First-principles data

AlInO3 in R-3c; PBE; cell parameter a: 5.230 Å; c-axis length: 13.02 Å; volumetric mass density: 6.131 g/cm3; mean NN distance: 1.964 Å; shortest bond length from Al to its first coordination sphere: 1.932 Å; maximum distance from Al to its first-shell neighbors: 1.932 Å
hexagonal La2O2S in P-3m1, +2.4% biaxial strain in the (10-10) plane; GW (G0W0 from PBE); calculated band gap Eg: 4.42 eV
Ti3TaSi4 in Pmmm; LDA; cell volume per atom: 14.2 A^3/atom
Mg3N2O8 in P2_1/c; mBJ; CBM effective mass: 0.78 m_e